Computed values

Au3Bi in Pmmn
functional: revPBE
remark: doubtful: it includes the strain energy of another functional's geometry
formation energy: 0.0 eV/atom

TiRuSi, film with its surfaces parallel to the (001) planes, about 7 Å thick (on the ordered crystal's own axes), with C for the outermost Si
functional: PBEsol
work function φ: 2.7 eV